When rock-salt SiC is calculated with r2SCAN (remark: doubtful), the density of electronic states g(E) within roughly 0.4 eV on either side of the Fermi level is 0.088 states/eV per atom. When NbC (space group P63/mmc) is calculated with PET-MAD-S 1.6 (machine-learned potential), the ΔEf is -0.62 eV atom⁻¹. As measured, NbC (Fm-3m) has a formation enthalpy of -33.2 kcal/mol, or -0.72 eV/atom (298 K).